r2SCAN+rVV10 predicts that an ultrathin sheet of SnAsTe3 (R3m) (3 layers) has a cleavage energy of 0.38 J/m^2. r2SCAN+rVV10 predicts that an ultrathin sheet of germanium monoselenide (GeSe) (R-3m) (2 layers) has a cleavage energy of 0.27 J/m^2. r2SCAN+D3(BJ) predicts that an ultrathin sheet of Nb2Mo3Se10 (Cm) (1 layer) has a cleavage energy of 0.48 J/m^2. r2SCAN+D3(BJ) predicts that an ultrathin sheet of PdV2Te6 (C2/m) (2 layers) has a cleavage energy of 0.50 J/m^2. rVV10 predicts that an ultrathin sheet of Ti2PSe2 (R-3m) (2 layers) has a cleavage energy of 0.50 J/m^2. HSE06+D3 predicts that an ultrathin sheet of vanadyl difluoride (VOF2) (Imm2) (1 layer) has a cleavage energy of 0.22 J/m^2. LDA predicts that a sheet of TiSnSe4 (P2/c) (2 layers) has a cleavage energy of 0.24 J/m^2. r2SCAN+D3(BJ) gives a sheet of InSb3STe5 (Cm) (3 layers) a cleavage energy of 0.32 J/m^2. rVV10 predicts that an ultrathin sheet of WMoS2Se2 (C2/m) (1 layer) has a cleavage energy of 0.43 J/m^2. HSE06+D3 predicts that a sheet of HfS2Br2 (C2/m) (2 layers) has a cleavage energy of 0.17 J/m^2. rVV10 predicts that an ultrathin sheet of Ni5SiSe2 (I4/mmm) (1 layer) has a cleavage energy of 0.60 J/m^2. HSE06+D3 predicts that an ultrathin sheet of 3R-Lu2CCl2 (2 layers) has a cleavage energy of 0.20 J/m^2. r2SCAN+rVV10 predicts that an ultrathin sheet of germanium(II) oxide (GeO) (Pmn2_1) (2 layers) has a cleavage energy of 0.45 J/m^2. rVV10 predicts that an ultrathin sheet of TeAsCl (P6_3mc) (1 layer) has a cleavage energy of 0.47 J/m^2. rVV10 predicts that an ultrathin sheet of ScHfTe4 (P2/m) (2 layers) has a cleavage energy of 0.49 J/m^2. PET-MAD-S 1.6+D3(BJ) (machine-learned potential) gives an ultrathin sheet of digallium triselenide (Ga2Se3) (C2/m) (2 layers) a cleavage energy of 0.28 J/m^2.